First-principles data

PET-OMat-S+D3(BJ) (machine-learned potential) run on SSeSn [P3m1], Cl_S (site 2 of 3), substituted fraction x = 1/12 finished: energy of substitution = -0.67 eV
MACE-MPA-0 (machine-learned potential) run on CdLi2O4Si [C2/m], V_Li×, -2.4% biaxial epitaxial strain on (001) (ordered-phase indexing), 24-atom simulation cell, elemental phases as reference finished: energy of formation = 3.22 eV
PBE run on ordered NiGe0.5Si0.5(100) surface [Pmn2_1], 8.5 Å thick layer finished: E_vac − E_F = 4.67 eV
PBEsol run on greenockite (CdS), (10-10) surface, 10.7 Å thick layer finished: E_surf = 0.39 J/m^2
r2SCAN run on Ca2H2LiNaO8Si2 [P1] (remark: doubtful: it includes the strain energy of another functional's geometry) finished: formation energy from the elements = -2.67 eV per atom
PBEsol run on wurtzite InN(10-10) surface, 15.5 Å thick layer (remark: doubtful: it includes the strain energy of another functional's geometry) finished: E_surf = 1.30 J/m^2
MACE-MPA-0+D3(BJ) (machine-learned potential) run on Cs2Pt3S2Se2 [Fmm2] finished: Hill-averaged shear modulus G_H = 6.63 GPa, E_Hill = 18.20 GPa
r2SCAN run on MnTe2 [Pa-3], Bi substituting for Te, 1 in 16 (remark: not the ground state) finished: electronic DOS in a window of about ±0.4 eV centered on the Fermi energy = 0.437 states/eV per atom, spin polarization ratio near the Fermi energy = 11.29 %, net magnetic moment of the simulation cell (spin only) = 26.96 μ_B, largest atomic spin magnetic moment = 3.797 μ_B
PBE+D3(BJ) run on S2Se2TaW [P-6m2] finished: formation energy from the elements = -0.87 eV per atom
LDA run on TaSiC2 [P3m1], (11-20) surface, 4.8 Å film finished: theoretical E_g = 0.00 eV
PBE run on B2 AlNi(110) surface [Pm-3m], 12.3 Å thick layer finished: electronic DOS in a window of about ±0.2 eV centered on the Fermi energy = 0.495 states/eV per atom
GFN1-xTB (tight binding) run on Si3Ge [P-4m2] (remark: doubtful: the gap is so narrow that the bands may be crossed or inverted) finished: theoretical E_g = 0.14 eV